O3 on clean monoclinic HfO2(-111) (molecular adsorption, coverage 0.76 nm⁻²) was studied in RPBE-D3//r²SCAN+rVV10, where its ΔE_ads (negative means binding) equals -0.53 eV.
Within RPA+rSE@PBEsol//r²SCAN+rVV10, pyridine adsorbed on Si(100)-(2×1), with one OH and one H on each dimer, and every OH on the same side of the row (molecular adsorption, coverage 0.85 nm⁻²) (remark: not checked against measurements) is found to have a ΔE_ads (negative means binding) of -0.71 eV.
Within optB88-vdW//rev-vdW-DF2, Cl* on Mo(110) with 23.2 pre-adsorbed B* per nm² (A = 1.12 nm²) (remark: the same calculation in rev-vdW-DF2 missed its lab check on clean surfaces) is found to have a binding energy to the surface (negative if bound) of -3.26 eV and an adsorption energy relative to that on the clean surface (positive = destabilized) of 1.11 eV.
SiH4 adsorbed at the a-SiO2 surface with an F density of 4.1 per nm² (molecular adsorption, coverage 0.69 nm⁻²) was studied in HSE06-D3//r²SCAN+rVV10 (remark: not checked against measurements; one small patch, and a learned potential made the glass; the surface is metastable, as it has a lower form), where its ΔE_ads (negative means binding) equals -0.37 eV.
Within rev-vdW-DF2//r²SCAN+rVV10, CoCp(CO)2 adsorbed on hydroxylated α-Al2O3(0001), with 15.3 bridging OH per nm² (molecular adsorption, coverage 0.73 nm⁻²) (remark: not checked against measurements) is found to have a ΔE_ads (negative means binding) of -0.71 eV.
Within rev-vdW-DF2//r²SCAN+rVV10, O/β-Si3N4(0001) (6.0 OH nm⁻², 6.0 NH nm⁻²) (adsorbate surface density 0.67 × 10¹⁸ m⁻²) (remark: not checked against measurements; the surface is metastable, as it has a lower form; a bond of the surface opens) is found to have a ΔE_ads (negative means binding) of -2.68 eV and an adsorption energy referenced to half a gas-phase O2 molecule of 0.40 eV.
Within rev-vdW-DF2, AlCl/Ru(0001) (remark: this method missed its lab check) is found to have a binding energy to the surface (negative if bound) of -3.06 eV and a formation energy with Al(s), HCl(g) and H2(g) as reference states of -2.67 eV.